formula & symmetry & system & functional & remark & surface energy [J/m²] \\
\hline
AlZnPdBa(11$\bar{2}$0) surface & R3m & 4.4 Å film & HSE06 & doubtful: it includes the strain energy of another functional's geometry & 0.8 \\
TiRuPtAl & P4mm & (110) surface, 8.9 Å film & PET-OMat-S (machine-learned potential) & - & 1.6 \\
La3Au2Ag3 & P-62m & (10-10) surface, 6.4 Å film & HSE06 & doubtful: it includes the strain energy of another functional's geometry & 1.1 \\
AlZnLa(110) surface & C2/m & 7.9 Å film & PBEsol & - & 1.4 \\
Sn$_{4}$SeTe$_{3}$(010) surface & P2/c & 8.8 Å film & r²SCAN & doubtful: it includes the strain energy of another functional's geometry & 0.2 \\
AlHf$_{4}$P(100) surface & I422 & 13.1 Å film & MACE-MPA-0 (machine-learned potential) & - & 2.0 \\
BiIn$_{2}$Te(010) surface & Cmcm & 8.9 Å film & PBEsol & - & 0.3 \\
zircon-type VHoO$_{4}$(100) surface & - & 3.6 Å film & rev-vdW-DF2+U & doubtful: it includes the strain energy of another functional's geometry & 0.2 \\
Ru$_{2}$Mo$_{4}$NbTi(10$\bar{1}$0) surface & R$\bar{3}$m & 5.1 Å film & PBEsol & - & 2.6 \\
La2PtN2 & I4/mmm & (110) surface, 10.5 Å film & HSE06 & doubtful: it includes the strain energy of another functional's geometry & 0.7 \\
MoV$_{2}$Si(110) surface & Ama2 & 3.8 Å film & PBEsol & - & 2.9 \\
Mo$_{3}$Ta(110) surface & Fm$\bar{3}$m & 6.7 Å film & HSE06 & doubtful: it includes the strain energy of another functional's geometry & 3.3 \\
Al$_{3}$FeLa$_{3}$Si$_{2}$(10$\bar{1}$0) surface & P$\bar{6}$2m & 18.3 Å film & PET-OMat-S (machine-learned potential) & - & 0.9 \\
BiAgSF$_{2}$(100) surface & Cmcm & 3.8 Å film & r²SCAN & - & 0.2 \\
Ba2ThAg2Se5 & C2/m & (010) surface, thickness t = 8.7 Å & PBEsol & - & 0.6 \\
NiCo$_{2}$W(100) surface & I4/mmm & 5.4 Å film & r2SCAN+rVV10 & - & 3.8 \\
Sc4NiCu2Ga & R-3m & (11-20) surface, 11.4 Å film & PET-OMat-S (machine-learned potential) & - & 1.2 \\
NiCu4 & I4/m & (110) surface, 11.9 Å film & HSE06 & doubtful: it includes the strain energy of another functional's geometry & 1.6 \\
zircon-type ScAsO4 & I41/amd & (110) surface, 9.5 Å film & PBEsol & - & 0.8 \\
RhAg3Zn4 & P4/mmm & (110) surface, 8.6 Å film & r²SCAN & - & 1.2 \\
Ni$_{3}$Pt(11$\bar{2}$0) surface & R$\bar{3}$m & 3.9 Å film & LDA & doubtful: it includes the strain energy of another functional's geometry & 3.0 \\
AlMn$_{5}$Nb$_{4}$(110) surface & P4/mmm & 8.6 Å film & MACE-MPA-0 (machine-learned potential) & - & 1.9 \\
MgSn2 & C2/m & (110) surface, 12.3 Å film & PBEsol & - & 0.6 \\
CoZr$_{2}$Si(010) surface & Pmc2$_{1}$ & 15.9 Å film & PBEsol & - & 2.2 \\
Sc$_{2}$S$_{3}$(10$\bar{1}$0) surface & R$\bar{3}$c & 7.4 Å film & vdW-DF-cx & doubtful: it includes the strain energy of another functional's geometry & 0.7 \\
CuLi$_{5}$O$_{4}$(100) surface & C2/m & 8.9 Å film & SevenNet-0 (machine-learned potential) & - & 1.3 \\
BeTl2SiTe4 & I-42m & (100) surface, 12.5 Å film & PBEsol & - & 0.2 \\
TaMoAs2 & P-3m1 & (10-10) surface, 11.5 Å film & MS-PBEl & doubtful: it includes the strain energy of another functional's geometry & 1.4 \\
PdRb$_{2}$H$_{2}$(110) surface & I4/mmm & 9.0 Å film & PBEsol & - & 0.2 \\
Y5ZrSb6 & C2/m & (010) surface, 12.8 Å film & PBEsol & - & 1.1 \\
HfZrPd4In2 & P-6m2 & (11-20) surface, 6.7 Å film & r²SCAN & - & 1.5 \\
Cu$_{4}$Pd$_{4}$Mn(100) surface & I4/mmm & 7.9 Å film & PBEsol & - & 2.0 \\